Calculations on pyrite-type silica (Pa-3, cubic) with DFT-r2SCAN yield a calculated Eg of 5.4 eV. In experiments on SiO2 (phase not stated), the band gap is 9.2 eV.

Calculations on EuCa6 (R-3) with SOGGA yield an average DOS within approximately ±0.2 eV of the Fermi level of 1.433 states/eV per atom, a spin polarization near the Fermi level of 12.87 % and a maximum site-projected spin moment of 6.691 μB.

Calculations on Ba2MnWO6 (barium manganese tungstate) (Fm-3m, cubic) (at 10 GPa) with DFT-PBEsol (remark: doubtful) yield an average volume per atom of 12 Å³/atom.

With DFT-r2SCAN, we obtain for La2YBiO4Te2 (Amm2) an average volume per atom of 21 Å³/atom.